First-principles data

Within rev-vdW-DF2, Ni(Me-amd) adsorbed on Al/Ni-terminated NiAl(110) precovered with 5.3 Al(CH3) per nm² (0.94 nm² cell, Me-amd: N,N'-dimethylacetamidinate) (remark: an adsorbed state may be short-lived) is found to have a shortest Ni–Al bond length between adsorbate and surface of 2.31 Å, a shortest bond from adsorbate Ni to surface Ni of 2.63 Å, a shortest N–Al bond length between adsorbate and surface of 2.04 Å, a shortest N–Ni bond length between adsorbate and surface of 2.07 Å, an intra-adsorbate Ni–N bond length of 1.94 Å and a maximum C-N bond length within the adsorbate of 1.49 Å.